First-principles data

According to hybrid DFT (HSE06), N substituting for O in rutile germania (charge 0, spin 1/2, about C2v symmetry, nucleus: Ge with 6 O at 1.88 to 1.91 Å, 4.35 Å from the atom with the most spin) (remark: the isotropic part lacks core polarization) has a ⁷³Ge isotropic HF parameter a of 1.20 MHz and a uniaxial part (A∥ − A_iso)/2 of the Ge-73 hyperfine tensor of 0.03 MHz.
At the hybrid DFT (HSE06) level, the H interstitial complexed with C substituting for Si in zinc blende SiGe (an ordered alloy, charge 0, spin 1/2, about C3v symmetry, nucleus: Ge with 4 Si at 2.40 to 2.41 Å, 3.92 Å from the atom with the most spin, mean of 6 alike) (remark: the isotropic part lacks core polarization) shows a ⁷³Ge isotropic HF parameter a of -3.24 MHz and a uniaxial part (A∥ − A_iso)/2 of the Ge-73 hyperfine tensor of -0.17 MHz.
According to r2SCAN on HSE06 geometries, the F interstitial complexed with a monovacancy in diamond-cubic germanium (at the measured lattice, charge -2, spin 1/2, about C1 symmetry, nucleus: Ge with 4 Ge at 2.45 to 2.49 Å, 7.57 Å from the atom with the most spin) (remark: probably depends on the cell's size; sensitive to the k-mesh; the isotropic part lacks core polarization) has a ⁷³Ge isotropic HF parameter a of -10.8 MHz and a uniaxial part (A∥ − A_iso)/2 of the Ge-73 hyperfine tensor of -1.89 MHz.